First-principles data

monoclinic HfO2 (P2_1/c, #14), F atom occupying an O lattice site neighboring a Sr atom occupying a Hf lattice site (F_O–Sr_Hf), charge 0, spin 1/2, on the O site with 3 Hf at a mean 2.08 Å, about C1 symmetry, nucleus: Hf with 7 O at 2.03 to 2.27 Å, 3.91 Å from the atom with the most spin; DD-PBE0 on HSE06 geometries (remark: this charge is never the stable one; the isotropic part lacks core polarization); isotropic hyperfine coupling constant of ¹⁷⁷Hf 7.97 MHz; ¹⁷⁷Hf anisotropic hyperfine parameter b (A∥ = a + 2b) 3.40 MHz
HfZrO4 (Pc, #7), C atom occupying an O lattice site neighboring a C atom occupying an O lattice site (C_O–C_O), polar orthorhombic phase, Hf and Zr in alternate (001) planes, charge -1, spin 1/2, on the O site with 2 Hf and 2 Zr at a mean 2.19 Å and the O site with 2 Hf and 2 Zr at a mean 2.19 Å, about C1 symmetry, nucleus: Hf with 6 O at 2.04 to 2.28 Å and 1 C at 2.48 Å, 3.55 Å from the atom with the most spin, mean of 2 alike; PBEsol on HSE06 geometries (remark: hardly checked against measurements for such a metal; this charge is never the stable one; the orbital term is left out, and may be large; the isotropic part lacks core polarization); isotropic hyperfine coupling constant of ¹⁷⁷Hf 71.9 MHz; ¹⁷⁷Hf anisotropic hyperfine parameter b (A∥ = a + 2b) 5.37 MHz